When monoclinic SnHfO4 (P2/c, no. 13) is calculated with DFT (r2SCAN), the shear modulus G is 88 GPa and the Young's modulus is 230 GPa.